Simulation summary

Calculations on Si [Fd-3m] (stretched along [111] with all other stress components relaxed to a constant 8 GPa hydrostatic pressure, stress and strain in excess of their hydrostatic values) with r2SCAN yield a volume change (at 15% tensile strain) of 9.2 %, a volume change (at 17.5% tensile strain) of 10.7 %, a volume change (at 20% tensile strain) of 12.4 %, a volume change (at 22.5% tensile strain) of 13.6 %, a volume change (at 25% tensile strain) of 14.8 % and a volume change (at 27.5% tensile strain) of 15.8 %.

With r2SCAN, we obtain for an ordered alloy formed by replacing 1 out of every 8 N atoms with As in AlN [P63mc] (WZ structure, P3m1 Al8N7As cell, charge state q = 0, tension ∥ [0001], other σij = 0) a volume change (at 1% tensile strain) of 0.6 %, a volume change (at 2.5% tensile strain) of 1.6 %, a volume change (at 5% tensile strain) of 3.3 %, a volume change (at 7.5% tensile strain) of 5.0 %, a volume change (at 8.8% tensile strain) of 6.0 % and a volume change (at 10% tensile strain) of 6.9 %.

Calculations on TiN [Fm-3m] (under uniaxial compression along [100], all other stress components relaxed) with r2SCAN (remark: past the first instability in r2SCAN) yield a volume change (at 14% compressive strain) of -8.3 %, a volume change (at 16% compressive strain) of -9.2 %, a volume change (at 18% compressive strain) of -9.8 %, a volume change (at 20% compressive strain) of -10.7 %, a volume change (at 22% compressive strain) of -11.6 % and a volume change (at 24% compressive strain) of -11.9 %.

With r2SCAN, we obtain for GaN [P63mc] (wurtzite-type, stretched along [2-1-10] with transverse and shear stresses relaxed to zero) a volume change (at 1% tensile strain) of 0.5 %, a volume change (at 2.5% tensile strain) of 1.2 %, a volume change (at 5% tensile strain) of 2.4 %, a volume change (at 7.5% tensile strain) of 3.4 %, a volume change (at 10% tensile strain) of 4.4 % and a volume change (at 12.5% tensile strain) of 5.3 %.